First-principles data

Within DFT-PBEsol, Hf5WCu2 [Fmmm] (remark: doubtful: the cells may differ in a second way, such as a distortion that only some of them made, so their differences needn't come from the stated change) is found to have a volume of 18.0 Å³/atom.

Within DFT-PBEsol, LaYCo2(010) [Amm2, no. 38] (4.0 Å thin film) is found to have a net moment of 0.24 μB/atom.